Formula; Space group; Functional; EFG Vzz (P) [×10²¹ V/m²]; P quadrupolar asymmetry parameter ηQ
tetragonal TaNb4Ni4P4; No. 87; r²SCAN; 1.41; 0.87